[transition-state theory on r2SCAN+rVV10] a-Ta2O5 with an OH site density of 4.7 sites/nm², reaction O-H* + MoO2Cl2 → O-MoO2Cl* + HCl at a full inhibitor layer of ethanol (bound by EtOH + OH* → C2H5O* + H2O; 4.7 per nm²), less one molecule per cell,, lateral cell area 1.27 nm², under 10 Pa of gas (remark: not checked against measurements; from a constrained structure, not a true saddle; one patch of a glass that a learned potential made; the products lie above the transition state; the slab has a lower form; with estimated vibrations): log10 of the net rate per site in s⁻¹ at 250 °C, for this reaction in the absence of competing ones = 2.9, log10 of the net rate per site in s⁻¹ at 400 °C, for this reaction in the absence of competing ones = 2.6, log10 of the net rate per site in s⁻¹ at 550 °C, for this reaction in the absence of competing ones = 2.4
[transition-state theory on HSE06-D3(BJ)//r2SCAN+rVV10] hydroxylated monoclinic ZrO2(-111), with 4.5 bridging OH per nm², carrying the product of O-H* + RuCp2 → O-Ru(C5H5)* + CpH, reaction Ru(C5H5)* + H2 → RuH* + CpH, lateral cell area 1.33 nm², under 10 Pa of gas (remark: not checked against measurements; a lower path may exist; the precursor's own reaction is doubtful; the product can fall back, so it assumes a further step that takes 1 s; with estimated vibrations): log10 of the net rate per site in s⁻¹ at 150 °C, for this reaction in the absence of competing ones = -22.7, log10 of the net rate per site in s⁻¹ at 250 °C, for this reaction in the absence of competing ones = -17.8, log10 of the net rate per site in s⁻¹ at 350 °C, for this reaction in the absence of competing ones = -14.6, log10 of the net rate per site in s⁻¹ at 450 °C, for this reaction in the absence of competing ones = -13.7
[transition-state theory on ωB97M-V//r2SCAN+rVV10] SiOCH model surface of methylated a-SiO2 (2.8 Si-CH3/nm², 1.4 OH/nm²), reaction [C2H3O2]* + Ru(chd)(CO)3 → [C2H3O2]Ru(chd)(CO)2* + CO (Ru(chd)(CO)3 = tricarbonyl(1,3-cyclohexadiene)ruthenium) at a full inhibitor layer of acetic acid (bound by AcOH + OH* → C2H3O2* + H2O; 0.7 per nm²), lateral cell area 1.45 nm², under 10 Pa of gas (remark: not checked against measurements; an unconfirmed saddle; one patch of a glass that a learned potential made; the slab may have a lower form; with estimated vibrations): log10 of the net rate per site in s⁻¹ at 150 °C, for this reaction in the absence of competing ones = -14.8, log10 of the net rate per site in s⁻¹ at 250 °C, for this reaction in the absence of competing ones = -12.0, log10 of the net rate per site in s⁻¹ at 350 °C, for this reaction in the absence of competing ones = -10.2
[transition-state theory on r2SCAN+rVV10] O-precovered Mo(110) (θ = 0.5 ML, threefold hollows, 2×1 structure), reaction Hf(NMe2)4 → Hf(NMe2)3* + NMe2* (Hf(NMe2)4 = tetrakis(dimethylamido)hafnium), lateral cell area 1.12 nm², under 10 Pa of gas (remark: this method missed its lab check on sticking probabilities; from a constrained structure, not a true saddle; the adsorbed molecule has a nearly broken bond; with estimated vibrations): log10 of the net rate per site in s⁻¹ at 150 °C, for this reaction in the absence of competing ones = -30.9, log10 of the net rate per site in s⁻¹ at 250 °C, for this reaction in the absence of competing ones = -22.6, log10 of the net rate per site in s⁻¹ at 350 °C, for this reaction in the absence of competing ones = -16.9, log10 of the net rate per site in s⁻¹ at 450 °C, for this reaction in the absence of competing ones = -12.8
[transition-state theory on r2SCAN+rVV10] a-InGaZnO4 with an OH site density of 6.9 sites/nm², reaction C4H9S* → C4H8 + S* + H* at a full inhibitor layer of butanethiol (bound by BuSH + OH* → C4H9S* + H2O; 5.2 per nm²), supercell area of 1.16 nm² (remark: this method missed its lab check on layers' densities and losses; one patch of a glass that a learned potential made; other bonds change too; the loss may only thin the layer; the slab has a lower form; with estimated vibrations): log10 of the net rate per site in s⁻¹ at 150 °C, for this reaction in the absence of competing ones = -9.2, log10 of the net rate per site in s⁻¹ at 250 °C, for this reaction in the absence of competing ones = -4.9, log10 of the net rate per site in s⁻¹ at 350 °C, for this reaction in the absence of competing ones = -2.1, log10 of the net rate per site in s⁻¹ at 450 °C, for this reaction in the absence of competing ones = 0.0
[transition-state theory on rev-vdW-DF2//r2SCAN+rVV10] bare Ru(0001), reaction Ru(EtCp)(dmpd) → C14H19Ru* + H* (by C-H scission; Ru(EtCp)(dmpd) = (2,4-dimethylpentadienyl)(ethylcyclopentadienyl)ruthenium) at a full inhibitor layer of pyridine (bound by pyridine → pyridine*; 2.5 per nm²), less one molecule per cell,, 1.57 nm² cell, gas at 10 Pa (remark: not checked against measurements; an unconfirmed saddle; assumes that the H is carried off; with estimated vibrations): log10 of the net rate per site in s⁻¹ at 150 °C, for this reaction in the absence of competing ones = 4.2, log10 of the net rate per site in s⁻¹ at 250 °C, for this reaction in the absence of competing ones = 4.1, log10 of the net rate per site in s⁻¹ at 350 °C, for this reaction in the absence of competing ones = 4.1
[transition-state theory on optB88-vdW//r2SCAN+rVV10] bare W(110) surface, reaction [S]* + Mo(NMe2)4 → NMe2* + [S]Mo(NMe2)3* (Mo(NMe2)4 = tetrakis(dimethylamido)molybdenum) at a full inhibitor layer of butanethiol (bound by BuSH → C4H9* + S* + ½ H2; 2.7 per nm²), less one molecule per cell,, lateral cell area 1.48 nm², under 10 Pa of gas (remark: not checked against measurements; from a constrained structure, not a true saddle; its electronic state is in doubt; the product can fall back, so it assumes a further step that takes 1 s; the top may be a constrained point on the way into the layer; with estimated vibrations): log10 of the net rate per site in s⁻¹ at 150 °C, for this reaction in the absence of competing ones = -6.6, log10 of the net rate per site in s⁻¹ at 250 °C, for this reaction in the absence of competing ones = -8.1, log10 of the net rate per site in s⁻¹ at 350 °C, for this reaction in the absence of competing ones = -9.6
[transition-state theory on optB88-vdW//r2SCAN+rVV10] a-Al2O3 with an OH site density of 7.2 sites/nm², reaction O-H* + GaCl3 → O-GaCl2* + HCl, lateral cell area 1.11 nm², under 10 Pa of gas (remark: r2SCAN+rVV10 missed its lab check on sticking probabilities; includes a surface proton's move; one patch of a glass that a learned potential made; other bonds change too; the saddle covers only part of the step; the slab has a lower form; with estimated vibrations): log10 of the net rate per site in s⁻¹ at 150 °C, for this reaction in the absence of competing ones = -3.0, log10 of the net rate per site in s⁻¹ at 250 °C, for this reaction in the absence of competing ones = -0.2, log10 of the net rate per site in s⁻¹ at 350 °C, for this reaction in the absence of competing ones = 1.7, log10 of the net rate per site in s⁻¹ at 450 °C, for this reaction in the absence of competing ones = 2.9